DFT results

HSE06 hybrid DFT run on monoclinic Ga₂O₃, defect pair of a hydrogen interstitial defect and a sulfur-for-oxygen substitution, on the O site with 3 Ga neighbours at a mean 1.91 Å, net spin 1 μB at charge +2 and 0 μB at charge +1 (remark: one charge is never the lowest (negative U); the pair isn't bound at some charges; the host also self-traps holes; such energies were too low in their lab check) finished: vertical photoionization energy for hole emission from charge state +2 = 1.95 eV
ωB97X-D3(BJ) run on product complex for the gas-phase ligand-exchange reaction HfI₄ + GeH₄ → HfHI₃ + GeH₃I, singlet finished: distance between the Ge and I atoms that become bonded in the reaction = 2.53 Å, Mayer bond index of the Ge-I bond that the reaction creates = 0.91
r2SCAN meta-GGA run on polar o-phase HfO₂ (Pca21, No. 29) with anion-site fractions of 3.12% N and 3.12% H, stress-free, Hf32O60N2H2 cell, single domain, axis 1 the long one and 3 along the polarization as counted from fluorite (remark: not checked against measurements) finished: e33 piezoelectric coefficient = -0.97 C/m2, e31 piezoelectric coefficient = -1.66 C/m2, e32 piezoelectric coefficient = -1.35 C/m2, e15 piezoelectric coefficient = -0.29 C/m2, e24 piezoelectric coefficient = 0.55 C/m2
rev-vdW-DF2//r2SCAN+rVV10 run on (0001) surface of β-Si₃N₄ covered with NH₂ (6.0 nm⁻²) and NH (6.0 nm⁻²), reaction N-H* + N-Al(NH2)2* → (N)2Al(NH2)* + NH3 (condensation; following N-H* + AlMe3 → N-AlMe2* + CH4 and then N-AlMe2* + NH3 → N-AlMe(NH2)* + CH4 and then N-AlMe(NH2)* + NH3 → N-Al(NH2)2* + CH4; the grafted Al is bonded to one N and two NH2 of the surface), 1.50 nm² cell (remark: not checked against measurements; the path ends above the lowest product, and the step's own rise may be far lower) finished: largest energy rise from any state to any later state along the reaction coordinate, including product desorption = 1.13 eV
PBE0-D3(BJ)//ωB97X-D3(BJ) run on HfI₄ + PH₃ → Hf(PH₂)I₃ + HI (gas-phase protonolysis) (remark: the same calculation in ωB97M-V missed its lab check on activation energies; the saddle lies below the separated products) finished: activation enthalpy at 298 K relative to the separated reactants on the singlet surface = 118.5 kJ mol⁻¹
rev-vdW-DF2//r2SCAN+rVV10 run on (101)-oriented α-cristobalite SiO₂ with 4.9 single surface silanol groups per square nanometer, etch step (*O)3SiF + HCl(g) + NH3(g) → (*O)2SiClF + *OH + NH3(g) (HCl breaking the Si-O back bond, with NH3 as the proton's relay), 1.63 nm² cell (remark: r2SCAN+rVV10 missed its lab check on barriers; a higher saddle may lie on the way; a proton is already shared or passed in the adsorbed state; the saddle covers only a later part of the step) finished: activation barrier relative to the adsorbed reactants = 2.05 eV
r2SCAN meta-GGA run on AlAs (aluminum arsenide), defect pair of a hydrogen interstitial defect and a carbon-for-arsenic substitution, charge -2, C2v symmetry, local vibrational mode: the 9th highest of 14, mostly of atoms other than the defect's H and C, in a phonon gap finished: fraction of the mode's kinetic energy on a nearby As atom (larger contribution of 2 such atoms) = 0.04, fractional contribution of a nearby arsenic atom to the kinetic energy of the mode (lesser of 2 such contributions) = 0.04
LAK on r2SCAN geometries run on amorphous In-Zn oxide (In:Zn = 1:5), In atom (bonded to 5 O; 3.17 Å from the defect) at interstitial H (charge +1; as a hydroxyl; nearest metals Zn at 2.3 Å, Zn at 2.4 Å, Zn at 2.5 Å, Zn at 2.6 Å and Zn at 3.1 Å) (remark: such values missed their lab check, which had only other elements; a learned potential made the glass) finished: QCC C_Q for In-115 = -170 MHz
rev-vdW-DF2 run on IrO(CH₂CHCH₂)(a) → IrO(a) + CH₂CHCH₂(a) on the iridium (100) surface (remark: this method missed its lab check; DFT didn't follow the whole path) finished: forward barrier E_a,fwd, referenced to the adsorbed reactant = 0.93 eV
r2SCAN meta-GGA run on h-BN, defect pair of a boron-site vacancy and a silicon-for-boron substitution, at the measured lattice, charge -2 (remark: such values missed their lab check, which had only other elements) finished: initial-state ΔBE(B 1s) vs. defect-free crystal (single atom at r = 1.8 Å from defect center) = -1.26 eV, initial-state ΔBE(B 1s) vs. defect-free crystal (single atom at r = 2.2 Å from defect center) = -0.79 eV, initial-state ΔBE(B 1s) vs. defect-free crystal (single atom at r = 2.7 Å from defect center) = -2.74 eV, initial-state ΔBE(B 1s) vs. defect-free crystal (single atom at r = 3.1 Å from defect center) = -1.51 eV, initial-state ΔBE(B 1s) vs. defect-free crystal (single atom at r = 3.6 Å from defect center) = -2.65 eV, initial-state ΔBE(B 1s) vs. defect-free crystal (single atom at r = 3.8 Å from defect center) = -1.62 eV
optB88-vdW//rev-vdW-DF2 run on the reaction CH3CH2I* → CH2CH2I* + H* on Ru(0001) precovered with 2.9 CH2CHCH2 per nm², 1.02 nm² cell (remark: the same calculation in rev-vdW-DF2 missed its lab check on clean surfaces' barriers; the clean surface's value is doubtful) finished: E_TS(covered) − E_TS(clean), both relative to the gas phase = 1.16 eV
r2SCAN+rVV10//rev-vdW-DF2 run on Al(CH₃CH(CH₂)CH₃)2(ethylcyclopentadienyl) adsorbed on Al/Ru-terminated RuAl(110) (remark: the same calculation in rev-vdW-DF2 missed its lab check; an adsorbate's ring lies on the surface, and has nearly left its metal; some starts fell apart, so it may be short-lived; the slab's lower magnetic state isn't used) finished: surface binding energy of the adsorbate, E_b (negative if bound) = -3.98 eV, formation energy E_f with respect to solid aluminum and gaseous CH₄ and H₂ = 9.57 eV
HSE06 on r2SCAN geometries run on amorphous In-Ga-Zn oxide (In:Ga:Zn = 1:4:1), O atom (neighbours Zn at 1.86 Å (which has 4 O), Ga at 1.86 Å (5 O), Ga at 1.88 Å (3 O); 3.26 Å from the defect) at an O vacancy holding one H (charge 0; as H on metal; the missing O was bonded to 2 Ga and 1 Zn; nearest metals Ga at 1.8 Å, Ga at 1.9 Å, Zn at 2.1 Å, Zn at 3.5 Å and In at 3.7 Å) (remark: a learned potential made the glass; it may ionize in a larger cell; this form is never the stable one in HSE06) finished: s contribution to the local spin moment in the PAW sphere = 0.008 electrons, p component of the local spin magnetization in the PAW sphere = 0.051 electrons
RPBE//r2SCAN+rVV10 run on bare CoO(100), reaction Co* + 2 HCl(g) + pyridine(g) → Co vacancy holding 2 H + CoCl2(py)(g) (py = pyridine) at a top Co atom (originally bonded to 5 O), 1.42 nm² cell (remark: not checked against measurements; a structure isn't fully relaxed) finished: overall energy of reaction per atom etched = -1.65 eV
DD-r2SCAN run on wurtzite AlN (space group P63mc), Ge on Al's site next to a vacancy of N, net spin 0 μB at charge 0 and 1 μB at charge -1, in a metastable form at charge 0 (remark: one charge is never the lowest (negative U); such values missed their lab check) finished: Franck–Condon relaxation energy in charge state 0 after a vertical transition from charge state -1 = 0.82 eV, dimensionless Huang–Rhys coupling constant S for the defect relaxing in charge state 0 from its charge -1 geometry = 15, effective harmonic phonon energy of the q = 0 potential energy curve in the 0/-1 configuration coordinate diagram = 46 meV, Franck–Condon relaxation energy in charge state -1 after a vertical transition from charge state 0 = 0.82 eV, dimensionless Huang–Rhys coupling constant S for the defect relaxing in charge state -1 from its charge 0 geometry = 15, effective harmonic phonon energy of the q = -1 potential energy curve in the 0/-1 configuration coordinate diagram = 47 meV
r2SCAN meta-GGA run on P6₃mc phase of ZnO with 2.08% of its zinc atoms replaced by germanium (8.8×10²⁰ cm⁻³), periodic array of neutral dopants, at the undoped r2SCAN lattice, site symmetry 3m, no spin-orbit coupling (remark: not checked against measurements) finished: number of conduction electrons per impurity atom = 2
r2SCAN with half a core hole run on a-In-Zn-O (cation ratio In:Zn = 5:1), O atom (neighbours Zn at 1.93 Å (which has 4 O), In at 2.07 Å (6 O), In at 2.10 Å (5 O)), defect-free, quenched sample 6, 1 eV broadening, energy scale calibrated to ZnO's measured peak (remark: such values missed their lab check; a learned potential made the glass) finished: E_onset (O K-edge, σ = 0.25 Mb) = 530.95 eV, E_centroid (O K-edge XAS, 528–548 eV) = 538.58 eV, location of the 1st of 3 maxima in the O K-edge absorption cross-section = 533.3 eV, hν at the 2nd of 3 O K-edge absorption maxima = 539.4 eV, O K-edge XANES peak position (peak 3 of 3) = 541.6 eV
r2SCAN ΔSCF on r2SCAN+rVV10 geometries run on hydroxylated m-ZrO₂(-111) slab with 4.5 bridge-bonded OH per nm² of surface, C atom (bonded to 2 H, C and Si) of intact adsorbed (3-aminopropyl)triethoxysilane, coverage 0.75 per nm² (remark: its lab check passed, but had no case like this; a bond of the surface opens) finished: C 1s core-level binding energy (CLBE, from the surface's pre-adsorption vacuum level, aligned to one measured peak) = 289.79 eV
RPBE run on bcc Mo symmetric tilt Σ9 (114)/[1-10] GB with As solute, one solute atom per 0.84 nm² (remark: only its sign in r2SCAN was checked against measurements) finished: Rice-Wang embrittlement energy per solute atom, signed negative for embrittlers and positive for cohesion enhancers, solute at its lowest-energy site on either fracture surface = -1.64 eV
HSE06 + transition-state theory with a kT/h prefactor run on interfacial Si dangling bond with two Si and one Ge neighbours at SiO₂ on Si₀.₅Ge₀.₅(001) coherently strained to Si, 0.8 Å into the Si0.5Ge0.5 from interface 2, total charge 0, reaction: Si• + NH3 → Si-NH2 + H (remark: one path at one site in one model; the bonds that change differ from those named; the released atom ends up bonded, not free; not checked against measurements) finished: base-10 logarithm of the zero-point-corrected forward rate in s⁻¹ at 125 °C = -6.4, base-10 logarithm of the zero-point-corrected forward rate in s⁻¹ at 400 °C = 1.7, zero-point-corrected log10 of the reverse reaction rate in s⁻¹ at 125 °C = 2.7, zero-point-corrected log10 of the reverse reaction rate in s⁻¹ at 400 °C = 7.1
HSE06 hybrid DFT run on interstitial H in a non-crystalline In-Ga-Zn mixed oxide (In:Ga:Zn = 5:1:6 by moles of metal), mean over samples, Fermi level at the conduction band minimum, against ½H2 (remark: a learned potential made the glass; the activation energy is too high, to judge by measurements) finished: E_form,min + E_mig (long-range), charge +1 = -0.08 eV
PBEsol on HSE06 geometries run on cubic Y₂O₃ (space group Ia-3), tin-for-yttrium substitution, charge -2, spin 1/2, on the Y site with 6 O at a mean 2.28 Å, about C3 symmetry, nucleus: O with 4 Y at 2.25 to 2.29 Å, 3.83 Å from the atom with the most spin, mean of 3 alike (remark: this charge is never the stable one) finished: Fermi contact hyperfine coupling a_iso of ¹⁷O = -9.22 MHz, electron–nuclear dipolar coupling constant T for ¹⁷O (A∥ = A_iso + 2T) = -2.50 MHz, nuclear quadrupole coupling constant of ¹⁷O = -0.81 MHz, N↑ − N↓ in the atom's Voronoi cell = 0.045 electrons
rev-vdW-DF2 run on the reaction SiHCl3* → SiCl3* + H* on Si-terminated NiSi2(111) precovered with 5.2 CH2CHCH2 per nm², 1.15 nm² cell (remark: this method missed its lab check on clean surfaces' barriers; the surface itself rearranges; the layer has a lower arrangement that the search missed; the search may have missed a lower arrangement of the layer; no saddle was found on the path) finished: E_max(proposed path) − E(adsorbed reactant) = 0.94 eV
PBEsol on r2SCAN geometries run on TiTaN₂ (titanium tantalum nitride) (space group I4₁/amd), bismuth-for-titanium substitution, an ordered alloy (remark: not checked against measurements) finished: dissolution energy of Bi with elemental bulk Bi and Ti as reference states = 9.04 eV